First-principles data

r2SCAN run on LiAc2BiS5 (No. 36) finished: Bader volume averaged over Li sites = 3.5 Å^3, Bader volume averaged over Bi sites = 21.9 Å^3, Bader volume averaged over Ac sites = 24.1 Å^3, Bader volume averaged over S sites = 29.3 Å^3
r2SCAN run on HfCrCo4 (F-43m) finished: Bader volume averaged over Hf sites = 13.2 Å^3, Bader volume averaged over Cr sites = 12.4 Å^3, Bader volume averaged over Co sites = 13.0 Å^3
r2SCAN run on KZnP3O9 (No. 146) finished: Bader volume averaged over K sites = 19.9 Å^3, Bader volume averaged over Zn sites = 8.5 Å^3, Bader volume averaged over P sites = 3.0 Å^3, Bader volume averaged over O sites = 16.5 Å^3
r2SCAN run on Ba3InTc2O9 (No. 194) finished: Bader volume averaged over Ba sites = 22.1 Å^3, Bader volume averaged over In sites = 10.8 Å^3, Bader volume averaged over Tc sites = 9.7 Å^3, Bader volume averaged over O sites = 12.8 Å^3
r²SCAN+U run on Cs4Fe3F10 (Cmce) finished: Bader volume averaged over Cs sites = 34.2 Å^3, Bader volume averaged over Fe sites = 9.6 Å^3, Bader volume averaged over F sites = 15.3 Å^3
r2SCAN run on GdCu2InO4 (No. 164) finished: Bader volume averaged over Gd sites = 14.3 Å^3, Bader volume averaged over Cu sites = 18.7 Å^3, Bader volume averaged over In sites = 12.8 Å^3, Bader volume averaged over O sites = 13.7 Å^3
r²SCAN+rVV10 run on SrFeZnP (No. 129) finished: Bader volume averaged over Sr sites = 20.0 Å^3, Bader volume averaged over Fe sites = 11.6 Å^3, Bader volume averaged over Zn sites = 26.2 Å^3, Bader volume averaged over P sites = 23.8 Å^3
r²SCAN+rVV10 run on C18H26N2Se2Sn (No. 5) finished: Bader volume averaged over N sites = 13.3 Å^3, Bader volume averaged over H sites = 7.0 Å^3, Bader volume averaged over Sn sites = 17.4 Å^3, Bader volume averaged over C sites = 10.2 Å^3, Bader volume averaged over Se sites = 33.3 Å^3
r2SCAN run on MgScTiS4 (No. 74) finished: Bader volume averaged over Mg sites = 6.4 Å^3, Bader volume averaged over Sc sites = 10.0 Å^3, Bader volume averaged over Ti sites = 9.9 Å^3, Bader volume averaged over S sites = 29.8 Å^3
r²SCAN+rVV10 run on barium hypophosphite (No. 68) finished: Bader volume averaged over Ba sites = 24.1 Å^3, Bader volume averaged over H sites = 9.9 Å^3, Bader volume averaged over P sites = 4.8 Å^3, Bader volume averaged over O sites = 17.4 Å^3
r2SCAN run on Tl3CeF7 (No. 8) finished: Bader volume averaged over Tl sites = 30.2 Å^3, Bader volume averaged over Ce sites = 15.5 Å^3, Bader volume averaged over F sites = 15.9 Å^3
r2SCAN run on V3W2Cr4 (No. 164) finished: Bader volume averaged over V sites = 10.5 Å^3, Bader volume averaged over W sites = 18.3 Å^3, Bader volume averaged over Cr sites = 12.0 Å^3
r2SCAN run on La6PdGe2 (No. 189) finished: Bader volume averaged over La sites = 27.3 Å^3, Bader volume averaged over Pd sites = 32.0 Å^3, Bader volume averaged over Ge sites = 34.2 Å^3
r2SCAN run on Sr5SnGe2 (No. 140) finished: Bader volume averaged over Sr sites = 23.7 Å^3, Bader volume averaged over Sn sites = 71.6 Å^3, Bader volume averaged over Ge sites = 42.8 Å^3
r2SCAN run on Na4Y3InO8 (No. 166) finished: Bader volume averaged over Na sites = 8.4 Å^3, Bader volume averaged over Y sites = 12.3 Å^3, Bader volume averaged over In sites = 12.5 Å^3, Bader volume averaged over O sites = 16.5 Å^3
r2SCAN run on MnPd3Ga (No. 15) finished: Bader volume averaged over Mn sites = 10.6 Å^3, Bader volume averaged over Pd sites = 16.9 Å^3, Bader volume averaged over Ga sites = 12.2 Å^3